First-principles data

With r2SCAN, we obtain for NaAg8Al4 (space group I4/mmm) a bulk modulus of 87 GPa.
Calculations on columbite CdTa2O6 with r2SCAN yield a bulk modulus of 150 GPa.